LDA gives a two-dimensional structure of SnPbSSe (remark: doubtful) an electron affinity (EA) of 3.09 eV.
PBE0@PBE gives a two-dimensional structure of ordered In$_{0.5}$Ga$_{0.5}$Se (+1.5% biaxial strain in its plane) (remark: doubtful) an electron affinity (EA) of 4.09 eV.